Computed values

r2SCAN+rVV10 gives an Ag adatom on Ir(111) a distance to the nearest Ir atom (at the easiest hop's saddle) of 2.66 Å, a height above the clean surface's outermost atom (at the easiest hop's saddle) of 2.26 Å, a Bader charge (at the easiest hop's saddle) of 0.26 e and a magnitude of its Hirshfeld spin moment (at the easiest hop's saddle) of 0.00 μB.